First-principles data

DD-r2SCAN gives a substitutional Co impurity at the Hf site in tetragonal HfSiO₄ (I4₁/amd, no. 141) (M_tot = 5 μ_B at q = 0, M_tot = 4 μ_B at q = -1) (remark: such values missed their lab check) a PL FWHM (0 K, electron capture, initial charge 0) of 0.62 eV.
HSE predicts that a vacancy of O in cubic Sc2O3 (Ia-3) (net spin 0 μB at charge +2 and 1 μB at charge +1) (remark: such values missed their lab check) has a PL FWHM (0 K, electron capture, initial charge +2) of 0.57 eV and an emission FWHM at 0 K for hole capture in charge state +1 of 0.57 eV.
HSE gives a substitutional Mg atom in diamond (C) (M_tot = 1 μ_B at q = -1, M_tot = 0 μ_B at q = -2) (remark: such values missed their lab check) a PL FWHM (0 K, electron capture, initial charge -1) of 0.29 eV and an emission FWHM at 0 K for hole capture in charge state -2 of 0.27 eV.
HISS predicts that Pt on Al's site in alpha-Al2O3 (R-3c) (net spin 1 μB at charge -2 and 0 μB at charge -3) (remark: one charge is never the lowest (negative U); such values missed their lab check) has an emission FWHM at 0 K for hole capture in charge state -3 of 0.60 eV.